Calculated properties

Co4MgO8 (C2/m, monoclinic) by hybrid DFT (HSE06) -> theoretical minimum direct band gap 2.41 eV
AlGa2Ag3 (Pmmn, orthorhombic) by DFT (r2SCAN) -> EFG Vzz (Ga) -3.77 ×10²¹ V/m², EFG asymmetry parameter η at the Ga site 0.25, magnitude of CQ(Ga) 15.6 MHz, frequency of the uppermost Ga NQR line 7.87 MHz, EFG Vzz (Al) -1.54 ×10²¹ V/m², EFG asymmetry parameter η at the Al site 0.33
PdCo8S8 (Fm-3m, cubic) by DFT (r2SCAN) -> rigidity modulus 53.1 GPa, elastic modulus (E) 133 GPa, Poisson's coefficient ν 0.25, mass density 5.66 g cm⁻³, bulk modulus B 90.5 GPa, universal anisotropy index A^U 0.05
HfZn2Al5 (C2/m) by DFT (r2SCAN) -> dNN(Zn–Zn) 2.52 angstrom, minimum zinc–aluminum bond distance d_min 2.61 angstrom, minimum hafnium–aluminum bond distance d_min 2.74 angstrom
Pd2ScGe (Cmcm, orthorhombic) by DFT (r2SCAN) -> CIE 1976 lightness 75, CIE 1976 a* coordinate 0.00, b* (CIELAB color) 1, chroma (C*ab) 2
NbBaF6 (P-1, triclinic) by DFT (r2SCAN) -> C45 -3.8 GPa, C46 6.0 GPa, C56 -3.3 GPa
VFr2TeSe2 (C2/m, monoclinic) by r²SCAN+rVV10 -> electron effective mass in a direction tilted 21 degrees from the perpendicular to the ab plane 3.1 m_e, conduction-band effective mass at 2° from [10−1] 6.5 m_e, b-axis electron effective mass 16 m_e
Na2YCO3F3 (Pbca, orthorhombic) by DFT (r2SCAN) -> minimum carbon–oxygen bond distance d_min 1.26 angstrom, minimum sodium–fluorine bond distance d_min 2.19 angstrom, minimum sodium–oxygen bond distance d_min 2.23 angstrom, minimum yttrium–fluorine bond distance d_min 2.29 angstrom